First-principles data

crystal  system  theory  remark  work function with the adsorbate [eV]
clean (111) surface of copper  reacted SiH3(OH) (split into H3OSi (on Cu) and H (on Cu)), adsorbed at an areal density of 1.14/nm²  r²SCAN on r²SCAN+rVV10 geometries  other products may be lower  5.05
bare TiN(100)  adsorbed product of the step GaEt3 → GaEt2* + Et*, coverage 0.86 per nm²  r²SCAN on r²SCAN+rVV10 geometries  the product may have lower forms  3.30